DFT results

Calculations on Ti on the Ca site in CaAl$_2$O$_4$ in P2$_1$/m, #11 (substituted fraction x = 1/4) with PBEsol+DMFT yield a largest lasting moment of a d shell in the paramagnet of 1.948 μB and a largest instantaneous moment of a d shell of 2.046 μB.